Relaxed structures from a DFT study of these cases:
- the etch step (*C)2(*CH)CH + H2O2(g) → (*C)2CH(OH) + *CH(OH) (H2O2 breaking the C-C dimer bond) on diamond(100)-(2×1), with one H on each dimer atom
- the etch step H2O2(g) → H2O (near the surface, with no covalent bond to it) + O (on a further C and a further H), with the surface's C-H parted (the first reaction of H2O2 near the C-C dimer bond of (*C)2(*CH)CH) on diamond(100)-(2×1), with one H on each dimer atom

They can include metastable forms and reference structures, such as a clean host or a free molecule. Learned potentials proposed many of the starting structures, and made any amorphous part.

A slab (C128H34O2), relaxed in r2SCAN+rVV10 with the first 64 atoms held:
164
Lattice="10.0616 0 0 0 10.0616 0 0 0 22.5" pbc="T T F"
H 0 0.053 6
H 2.515 0.054 6
H 5.031 0.055 6
H 7.546 0.054 6
H 0 2.539 6.028
H 2.516 2.54 6.028
H 5.031 2.541 6.029
H 7.546 2.54 6.028
H 0 5.085 6
H 2.516 5.085 6
H 5.031 5.085 6.001
H 7.546 5.085 6
H 0 7.57 6.028
H 2.517 7.57 6.029
H 5.031 7.57 6.028
H 7.544 7.57 6.029
C 0 0.473 7.012
C 2.515 0.473 7.012
C 5.031 0.474 7.012
C 7.546 0.473 7.012
C 0 2.096 7.029
C 2.515 2.097 7.029
C 5.031 2.097 7.03
C 7.546 2.097 7.029
C 0 5.504 7.012
C 2.515 5.504 7.012
C 5.031 5.504 7.012
C 7.546 5.504 7.012
C 0 7.127 7.03
C 2.516 7.127 7.03
C 5.031 7.127 7.029
C 7.546 7.127 7.03
C 1.258 0.11 7.818
C 3.773 0.11 7.818
C 6.288 0.11 7.818
C 8.804 0.11 7.818
C 1.258 2.446 7.843
C 3.773 2.446 7.844
C 6.289 2.446 7.844
C 8.804 2.446 7.843
C 1.258 5.141 7.818
C 3.773 5.141 7.819
C 6.288 5.141 7.819
C 8.804 5.141 7.818
C 1.258 7.477 7.843
C 3.774 7.477 7.843
C 6.288 7.477 7.843
C 8.804 7.477 7.843
C 1.258 3.808 8.638
C 3.773 3.808 8.638
C 6.289 3.808 8.638
C 8.804 3.808 8.638
C 1.258 8.839 8.638
C 3.773 8.839 8.638
C 6.288 8.839 8.638
C 8.804 8.839 8.638
C 1.258 1.258 8.823
C 3.773 1.258 8.823
C 6.288 1.258 8.823
C 8.804 1.258 8.823
C 1.258 6.289 8.823
C 3.773 6.289 8.824
C 6.288 6.289 8.824
C 8.804 6.289 8.823
C 0.005 3.807 9.555
C 2.515 3.809 9.563
C 5.026 3.808 9.556
C 7.546 3.808 9.558
C 2.516 8.839 9.564
C 5.035 8.836 9.57
C 7.546 8.837 9.572
C 10.057 8.836 9.57
C 0.005 1.261 9.667
C 2.515 1.26 9.674
C 5.026 1.262 9.667
C 7.546 1.26 9.671
C 2.515 6.292 9.675
C 5.035 6.295 9.681
C 7.546 6.294 9.682
C 10.058 6.295 9.681
C 0.006 2.555 10.447
C 5.025 2.555 10.447
C 7.546 2.555 10.448
C 2.515 2.555 10.454
C 2.515 7.586 10.459
C 5.046 7.585 10.485
C 7.546 7.584 10.487
C 10.046 7.585 10.486
C 0.007 0.011 10.557
C 2.515 0.007 10.569
C 5.023 0.012 10.556
C 7.546 0.007 10.562
C 0.008 5.033 10.555
C 2.515 5.04 10.568
C 5.023 5.033 10.556
C 7.547 5.035 10.559
C 1.26 2.557 11.304
C 3.771 2.557 11.304
C 6.281 2.557 11.292
C 8.811 2.556 11.292
C 1.255 7.589 11.315
C 3.776 7.589 11.315
C 6.33 7.589 11.379
C 8.762 7.588 11.38
C 1.259 0.008 11.492
C 3.771 0.008 11.492
C 6.26 0.017 11.467
C 8.831 0.016 11.468
C 1.26 5.039 11.492
C 3.771 5.039 11.492
C 6.263 5.026 11.466
C 8.831 5.025 11.464
C 1.259 1.37 12.285
C 3.771 1.37 12.285
C 6.277 1.377 12.267
C 8.816 1.377 12.267
C 1.26 3.706 12.309
C 3.771 3.706 12.309
C 6.276 3.699 12.291
C 8.817 3.698 12.29
C 1.258 6.401 12.292
C 3.772 6.402 12.292
C 6.281 6.363 12.317
C 8.814 6.359 12.318
C 1.257 8.737 12.318
C 3.772 8.738 12.318
C 6.28 8.78 12.344
C 8.811 8.777 12.347
C 0.001 1.72 13.095
C 2.515 1.72 13.1
C 5.03 1.72 13.095
C 7.546 1.748 13.073
C 0.002 3.341 13.112
C 2.515 3.343 13.117
C 5.029 3.341 13.111
C 7.547 3.315 13.084
C 0.008 6.747 13.122
C 2.515 6.751 13.105
C 5.024 6.75 13.119
C 0.005 8.38 13.139
C 2.515 8.376 13.122
C 5.025 8.383 13.137
H 7.548 0.011 13.227
C 7.552 6.124 13.156
C 7.544 9.024 13.209
H 7.549 5.076 13.26
H 2.515 1.278 14.101
H 5.043 1.272 14.093
H 10.05 1.272 14.093
H 7.546 1.385 14.104
H 7.553 3.652 14.127
H 2.514 3.763 14.128
H 5.035 3.763 14.122
H 10.053 3.767 14.12
H 0.032 6.32 14.126
H 2.514 6.311 14.107
H 4.985 6.325 14.127
H 2.515 8.793 14.134
H 0.017 8.783 14.153
H 5.013 8.787 14.151
O 7.612 6.455 14.564
O 7.535 8.864 14.61
H 7.523 7.916 14.832
H 7.071 5.808 15.024

A slab (C128H34O2), relaxed in r2SCAN+rVV10 with the first 64 atoms held:
164
Lattice="10.0616 0 0 0 10.0616 0 0 0 25" pbc="T T F"
H 0 0.053 6.001
H 2.515 0.054 6
H 5.031 0.055 6
H 7.546 0.054 6
H 0 2.539 6.028
H 2.516 2.54 6.028
H 5.031 2.541 6.029
H 7.546 2.54 6.028
H 0 5.085 6
H 2.516 5.085 6
H 5.031 5.085 6.001
H 7.546 5.085 6
H 0 7.57 6.028
H 2.517 7.57 6.029
H 5.031 7.57 6.028
H 7.544 7.57 6.029
C 0 0.473 7.012
C 2.515 0.473 7.011
C 5.031 0.474 7.012
C 7.546 0.473 7.011
C 0 2.096 7.029
C 2.515 2.097 7.029
C 5.031 2.097 7.03
C 7.546 2.097 7.029
C 0 5.504 7.012
C 2.515 5.504 7.012
C 5.031 5.504 7.012
C 7.546 5.504 7.012
C 0 7.127 7.03
C 2.516 7.127 7.03
C 5.031 7.127 7.029
C 7.546 7.127 7.03
C 1.258 0.11 7.818
C 3.773 0.11 7.818
C 6.288 0.11 7.818
C 8.804 0.11 7.818
C 1.258 2.446 7.843
C 3.773 2.446 7.844
C 6.289 2.446 7.844
C 8.804 2.446 7.843
C 1.258 5.141 7.818
C 3.773 5.141 7.819
C 6.288 5.141 7.819
C 8.804 5.141 7.818
C 1.258 7.477 7.843
C 3.774 7.477 7.843
C 6.288 7.477 7.843
C 8.804 7.477 7.843
C 1.258 3.808 8.638
C 3.773 3.808 8.638
C 6.289 3.808 8.638
C 8.804 3.808 8.638
C 1.258 8.839 8.638
C 3.773 8.839 8.638
C 6.288 8.839 8.638
C 8.804 8.839 8.638
C 1.258 1.258 8.823
C 3.773 1.258 8.823
C 6.288 1.258 8.823
C 8.804 1.258 8.823
C 1.258 6.289 8.823
C 3.773 6.289 8.824
C 6.288 6.289 8.824
C 8.804 6.289 8.823
C 0 3.809 9.563
C 2.515 3.809 9.563
C 5.031 3.809 9.563
C 7.546 3.809 9.563
C 0 8.839 9.563
C 2.516 8.839 9.563
C 5.031 8.839 9.563
C 7.546 8.839 9.563
C 0 1.261 9.675
C 2.515 1.261 9.675
C 5.031 1.261 9.675
C 7.546 1.261 9.675
C 0 6.292 9.675
C 2.515 6.292 9.675
C 5.031 6.292 9.675
C 7.546 6.292 9.675
C 0 2.556 10.457
C 2.515 2.556 10.457
C 5.031 2.556 10.457
C 7.546 2.556 10.457
C 0 7.586 10.456
C 2.515 7.587 10.456
C 5.031 7.587 10.457
C 7.546 7.587 10.457
C 0 0.009 10.568
C 2.515 0.009 10.568
C 5.031 0.009 10.569
C 7.546 0.009 10.569
C 0 5.039 10.568
C 2.515 5.039 10.569
C 5.031 5.039 10.569
C 7.546 5.039 10.569
C 1.258 2.558 11.308
C 3.773 2.559 11.308
C 6.289 2.559 11.309
C 8.804 2.558 11.308
C 1.257 7.589 11.308
C 3.773 7.589 11.308
C 6.288 7.589 11.309
C 8.804 7.589 11.307
C 1.258 0.009 11.494
C 3.773 0.009 11.494
C 6.289 0.009 11.495
C 8.804 0.009 11.494
C 1.258 5.04 11.494
C 3.773 5.04 11.494
C 6.289 5.04 11.494
C 8.804 5.04 11.494
C 1.257 1.371 12.29
C 3.772 1.371 12.289
C 6.289 1.371 12.291
C 8.804 1.371 12.289
C 1.257 3.707 12.313
C 3.773 3.708 12.313
C 6.289 3.708 12.313
C 8.804 3.707 12.313
C 1.257 6.402 12.289
C 3.773 6.402 12.289
C 6.289 6.402 12.29
C 8.804 6.402 12.289
C 1.257 8.738 12.312
C 3.772 8.738 12.312
C 6.29 8.738 12.315
C 8.804 8.737 12.311
C 0 1.721 13.103
C 2.515 1.722 13.103
C 5.03 1.724 13.1
C 7.547 1.723 13.104
C 0 3.344 13.12
C 2.515 3.345 13.12
C 5.031 3.347 13.119
C 7.547 3.346 13.119
C 0 6.753 13.102
C 2.515 6.752 13.103
C 5.031 6.751 13.103
C 7.547 6.753 13.103
C -0.001 8.375 13.119
C 2.514 8.375 13.118
C 5.03 8.373 13.117
C 7.549 8.374 13.119
H 2.517 1.281 14.106
H 5.02 1.292 14.109
H 7.556 1.285 14.107
H 10.059 1.28 14.105
H 0 3.764 14.131
H 2.515 3.764 14.131
H 5.031 3.765 14.13
H 7.547 3.768 14.129
H -0.001 6.313 14.105
H 2.515 6.312 14.105
H 5.033 6.317 14.107
H 7.547 6.317 14.107
H 2.51 8.797 14.129
H 5.015 8.776 14.136
H 7.563 8.787 14.131
H 10.056 8.794 14.131
H 6.09 9.94 15.305
O 6.565 9.981 16.15
O 6.571 8.574 16.511
H 6.005 8.598 17.294

A slab (C128H34O2), relaxed in r2SCAN+rVV10 with the first 64 atoms held:
164
Lattice="10.0616 0 0 0 10.0616 0 0 0 22.5" pbc="T T F"
H 0 0.053 6
H 2.515 0.054 6
H 5.031 0.055 6
H 7.546 0.054 6
H 0 2.539 6.028
H 2.516 2.54 6.028
H 5.031 2.541 6.029
H 7.546 2.54 6.028
H 0 5.085 6
H 2.516 5.085 6
H 5.031 5.085 6.001
H 7.546 5.085 6
H 0 7.57 6.028
H 2.517 7.57 6.029
H 5.031 7.57 6.028
H 7.544 7.57 6.029
C 0 0.473 7.012
C 2.515 0.473 7.012
C 5.031 0.474 7.012
C 7.546 0.473 7.012
C 0 2.096 7.029
C 2.515 2.097 7.029
C 5.031 2.097 7.03
C 7.546 2.097 7.029
C 0 5.504 7.012
C 2.515 5.504 7.012
C 5.031 5.504 7.012
C 7.546 5.504 7.012
C 0 7.127 7.03
C 2.516 7.127 7.03
C 5.031 7.127 7.029
C 7.546 7.127 7.03
C 1.258 0.11 7.818
C 3.773 0.11 7.818
C 6.288 0.11 7.818
C 8.804 0.11 7.818
C 1.258 2.446 7.843
C 3.773 2.446 7.844
C 6.289 2.446 7.844
C 8.804 2.446 7.843
C 1.258 5.141 7.818
C 3.773 5.141 7.819
C 6.288 5.141 7.819
C 8.804 5.141 7.818
C 1.258 7.477 7.843
C 3.774 7.477 7.843
C 6.288 7.477 7.843
C 8.804 7.477 7.843
C 1.258 3.808 8.638
C 3.773 3.808 8.638
C 6.289 3.808 8.638
C 8.804 3.808 8.638
C 1.258 8.839 8.638
C 3.773 8.839 8.638
C 6.288 8.839 8.638
C 8.804 8.839 8.638
C 1.258 1.258 8.823
C 3.773 1.258 8.823
C 6.288 1.258 8.823
C 8.804 1.258 8.823
C 1.258 6.289 8.823
C 3.773 6.289 8.824
C 6.288 6.289 8.824
C 8.804 6.289 8.823
C 0.005 3.808 9.555
C 2.515 3.809 9.562
C 5.026 3.808 9.556
C 7.546 3.808 9.556
C 2.516 8.838 9.564
C 5.036 8.837 9.571
C 7.546 8.837 9.571
C 10.057 8.837 9.571
C 0.005 1.262 9.668
C 2.516 1.26 9.675
C 5.026 1.262 9.668
C 7.546 1.261 9.67
C 2.515 6.292 9.675
C 5.036 6.294 9.682
C 7.546 6.292 9.68
C 10.057 6.295 9.681
C 0.006 2.556 10.447
C 5.025 2.555 10.447
C 7.546 2.556 10.447
C 2.515 2.555 10.455
C 2.516 7.585 10.459
C 5.047 7.586 10.486
C 7.546 7.584 10.483
C 10.046 7.586 10.486
C 0.007 0.013 10.559
C 2.516 0.007 10.57
C 5.024 0.013 10.559
C 7.546 0.01 10.562
C 0.006 5.032 10.556
C 2.515 5.039 10.567
C 5.025 5.032 10.556
C 7.546 5.033 10.557
C 1.259 2.558 11.304
C 3.772 2.558 11.304
C 6.281 2.561 11.29
C 8.811 2.561 11.29
C 1.255 7.587 11.315
C 3.776 7.587 11.315
C 6.332 7.584 11.375
C 8.76 7.584 11.374
C 1.259 0.008 11.494
C 3.772 0.008 11.494
C 6.266 0.023 11.471
C 8.827 0.023 11.471
C 1.26 5.038 11.49
C 3.771 5.038 11.49
C 6.269 5.021 11.467
C 8.824 5.021 11.467
C 1.259 1.372 12.287
C 3.772 1.372 12.287
C 6.279 1.385 12.269
C 8.813 1.385 12.269
C 1.258 3.707 12.309
C 3.772 3.707 12.309
C 6.282 3.706 12.286
C 8.811 3.706 12.286
C 6.287 6.33 12.306
C 8.806 6.33 12.306
C 1.257 6.398 12.292
C 3.773 6.397 12.292
C 1.257 8.734 12.318
C 3.774 8.734 12.318
C 6.285 8.786 12.349
C 8.807 8.786 12.349
C 0 1.729 13.094
C 2.515 1.723 13.101
C 5.031 1.729 13.095
C 7.546 1.78 13.067
C 2.515 3.346 13.116
C 5.034 3.349 13.11
C 7.546 3.346 13.072
C 10.059 3.349 13.11
C 0.001 6.735 13.113
C 2.515 6.747 13.105
C 5.03 6.734 13.113
C 0.003 8.372 13.137
C 2.515 8.372 13.123
C 5.028 8.372 13.137
C 7.546 6.378 13.161
C 7.546 9.037 13.214
H 7.546 0.018 13.376
H 7.546 7.339 13.561
H 2.515 1.281 14.103
H 5.04 1.284 14.096
H 10.052 1.284 14.096
H 7.546 1.447 14.111
H 7.546 3.727 14.08
H 2.515 3.766 14.127
H 5.051 3.777 14.116
H 10.041 3.776 14.116
H 0.017 6.302 14.116
H 2.515 6.306 14.106
H 5.014 6.302 14.116
H 2.516 8.79 14.135
H 0.03 8.768 14.154
H 5.001 8.768 14.155
O 7.547 5.613 14.38
O 7.546 8.59 14.619
H 7.546 6.284 15.071
H 7.552 9.391 15.152

A slab (C128H34O2), relaxed in r2SCAN+rVV10 with the first 64 atoms held:
164
Lattice="10.0616 0 0 0 10.0616 0 0 0 22.5" pbc="T T F"
H 0 0.053 6
H 2.515 0.054 6
H 5.031 0.055 6
H 7.546 0.054 6
H 0 2.539 6.028
H 2.516 2.54 6.028
H 5.031 2.541 6.029
H 7.546 2.54 6.028
H 0 5.085 6
H 2.516 5.085 6
H 5.031 5.085 6.001
H 7.546 5.085 6
H 0 7.57 6.028
H 2.517 7.57 6.029
H 5.031 7.57 6.028
H 7.544 7.57 6.029
C 0 0.473 7.012
C 2.515 0.473 7.012
C 5.031 0.474 7.012
C 7.546 0.473 7.012
C 0 2.096 7.029
C 2.515 2.097 7.029
C 5.031 2.097 7.03
C 7.546 2.097 7.029
C 0 5.504 7.012
C 2.515 5.504 7.012
C 5.031 5.504 7.012
C 7.546 5.504 7.012
C 0 7.127 7.03
C 2.516 7.127 7.03
C 5.031 7.127 7.029
C 7.546 7.127 7.03
C 1.258 0.11 7.818
C 3.773 0.11 7.818
C 6.288 0.11 7.818
C 8.804 0.11 7.818
C 1.258 2.446 7.843
C 3.773 2.446 7.844
C 6.289 2.446 7.844
C 8.804 2.446 7.843
C 1.258 5.141 7.818
C 3.773 5.141 7.819
C 6.288 5.141 7.819
C 8.804 5.141 7.818
C 1.258 7.477 7.843
C 3.774 7.477 7.843
C 6.288 7.477 7.843
C 8.804 7.477 7.843
C 1.258 3.808 8.638
C 3.773 3.808 8.638
C 6.289 3.808 8.638
C 8.804 3.808 8.638
C 1.258 8.839 8.638
C 3.773 8.839 8.638
C 6.288 8.839 8.638
C 8.804 8.839 8.638
C 1.258 1.258 8.823
C 3.773 1.258 8.823
C 6.288 1.258 8.823
C 8.804 1.258 8.823
C 1.258 6.289 8.823
C 3.773 6.289 8.824
C 6.288 6.289 8.824
C 8.804 6.289 8.823
C 0.005 3.807 9.556
C 2.515 3.809 9.563
C 5.026 3.807 9.556
C 7.546 3.808 9.558
C 2.516 8.839 9.563
C 5.036 8.836 9.571
C 7.546 8.838 9.57
C 10.056 8.836 9.571
C 0.005 1.261 9.667
C 2.516 1.26 9.674
C 5.026 1.261 9.667
C 7.546 1.261 9.668
C 2.515 6.292 9.676
C 5.036 6.294 9.682
C 7.546 6.293 9.681
C 10.057 6.294 9.682
C 0.006 2.555 10.446
C 5.025 2.555 10.446
C 7.546 2.555 10.446
C 2.515 2.555 10.455
C 2.515 7.587 10.459
C 5.047 7.584 10.487
C 7.546 7.585 10.484
C 10.046 7.584 10.487
C 0.006 0.013 10.556
C 2.516 0.008 10.567
C 5.025 0.013 10.557
C 7.546 0.011 10.558
C 0.007 5.032 10.558
C 2.515 5.04 10.57
C 5.024 5.032 10.558
C 7.546 5.034 10.561
C 1.259 2.557 11.304
C 3.772 2.557 11.304
C 6.281 2.553 11.289
C 8.812 2.553 11.289
C 1.254 7.59 11.316
C 3.776 7.589 11.316
C 6.332 7.589 11.376
C 8.76 7.59 11.376
C 1.26 0.009 11.49
C 3.771 0.009 11.49
C 6.269 0.025 11.468
C 8.824 0.025 11.467
C 1.259 5.039 11.494
C 3.772 5.039 11.494
C 6.265 5.021 11.47
C 8.827 5.021 11.47
C 1.258 1.369 12.284
C 3.772 1.369 12.284
C 6.282 1.37 12.261
C 8.811 1.37 12.26
C 1.259 3.704 12.311
C 3.772 3.704 12.311
C 6.278 3.69 12.292
C 8.814 3.69 12.292
C 1.257 6.404 12.295
C 3.774 6.404 12.295
C 6.285 6.352 12.327
C 8.807 6.352 12.328
C 1.257 8.741 12.316
C 3.773 8.741 12.316
C 6.287 8.807 12.331
C 8.805 8.808 12.331
C 2.515 1.718 13.099
C 5.034 1.715 13.092
C 7.546 1.718 13.054
C 10.059 1.715 13.092
C -0.001 3.335 13.111
C 2.515 3.341 13.118
C 5.031 3.335 13.111
C 7.546 3.286 13.082
C 0.003 6.754 13.122
C 2.515 6.754 13.107
C 5.028 6.753 13.121
C 0 8.392 13.13
C 2.515 8.379 13.122
C 5.03 8.391 13.13
C 7.546 6.096 13.193
C 7.547 8.757 13.186
H 7.547 5.053 13.347
H 7.548 7.795 13.583
H 2.515 1.276 14.1
H 5.05 1.266 14.089
H 7.547 1.315 14.054
H 10.041 1.266 14.089
H 7.547 3.608 14.131
H 2.515 3.76 14.129
H 5.041 3.757 14.122
H 10.051 3.757 14.122
H 0.032 6.336 14.131
H 2.515 6.315 14.109
H 4.998 6.336 14.131
H 0.016 8.803 14.142
H 2.516 8.798 14.133
H 5.014 8.802 14.143
O 7.546 9.519 14.409
O 7.548 6.524 14.605
H 7.52 5.715 15.125
H 7.541 8.846 15.098
